Calculated properties

LiScS2 in R3m, #160
functional: PBE
ΔH_f: -1.52 eV atom⁻¹

Ga4Al2N5Sb in Pm, #6
functional: PET-MAD-S 1.6 (machine-learned potential)
ΔH_f: -0.46 eV atom⁻¹

SiGe5P8 in Pm
functional: LAK
remark: doubtful: it includes the strain energy of another functional's geometry
ΔH_f: 0.23 eV atom⁻¹

marcasite-type FeP2
functional: PET-OMat-S (machine-learned potential)
ΔH_f: -0.57 eV atom⁻¹
experiment: formation enthalpy -42 kcal/mol (298 K)

Ca4AuMnO6 in Cmcm, #63
functional: PBE+U
ΔH_f: -2.46 eV atom⁻¹

ordered AlP0.75Sb0.25 in Cm, #8
functional: PBEsol
ΔH_f: -0.42 eV atom⁻¹

Sc4Y3N7 in Cm, #8
functional: PET-OMat-S (machine-learned potential)
ΔH_f: -1.83 eV atom⁻¹

CoPtSi4 in P4/mmm, #123
functional: MACE-MPA-0 (machine-learned potential)
ΔH_f: -0.44 eV atom⁻¹

SrHfNi2Sb2 in R3m, #160
functional: PBEsol
ΔH_f: -0.67 eV atom⁻¹

ZrCoN2 in R-3m, #166
functional: SevenNet-0 (machine-learned potential)
remark: not the ground state; doubtful: it relaxed to a cell whose proportions differ from the given one's by over 8%
ΔH_f: -0.61 eV atom⁻¹

Ta3NbCo8 in R3m
functional: PET-OMat-S (machine-learned potential)
ΔH_f: -0.21 eV atom⁻¹

MoSeTe in P6_3mc, #186
functional: MACE-MPA-0 (machine-learned potential)
remark: doubtful: it includes the strain energy of another functional's geometry
ΔH_f: -0.46 eV atom⁻¹

PbBeS2 in P-6m2
functional: r2SCAN+rVV10+SOC
remark: doubtful: it includes the strain energy of another functional's geometry
ΔH_f: -0.63 eV atom⁻¹

WSeTe in P6_3mc, #186
functional: LDA
remark: doubtful: it includes the strain energy of another functional's geometry
ΔH_f: -0.32 eV atom⁻¹

GeBiSbTe4 in P2, #3
functional: r2SCAN
remark: doubtful: it includes the strain energy of another functional's geometry
ΔH_f: -0.05 eV atom⁻¹

ordered NbAs0.25P0.75 in Pmm2, #25
functional: PET-OMat-S (machine-learned potential)
ΔH_f: -0.90 eV atom⁻¹

ScB3N4 in Imm2
functional: SevenNet-0 (machine-learned potential)
remark: doubtful: it includes the strain energy of another functional's geometry
ΔH_f: -0.62 eV atom⁻¹

WMo2 in Fmmm, #69
functional: SevenNet-0 (machine-learned potential)
ΔH_f: -0.02 eV atom⁻¹

ordered HgS0.25Se0.75 in P3m1, #156
functional: AM05
ΔH_f: -0.29 eV atom⁻¹

SnZn5S6 in P3m1, #156
functional: MACE-MPA-0+D3(BJ) (machine-learned potential)
ΔH_f: -0.76 eV atom⁻¹

FeCoNi2 in R-3m, #166
functional: PBE+D2
remark: doubtful: it includes the strain energy of another functional's geometry
ΔH_f: 0.00 eV atom⁻¹

ordered In0.8Al0.2As in R3m, #160
functional: r2SCAN
ΔH_f: -0.42 eV atom⁻¹

NiCdGa4Bi4 in C222
functional: r2SCAN
remark: doubtful: it includes the strain energy of another functional's geometry
ΔH_f: 0.18 eV atom⁻¹

LiSbS3 in R3c
functional: vdW-DF-cx
remark: doubtful: it includes the strain energy of another functional's geometry
ΔH_f: -0.49 eV atom⁻¹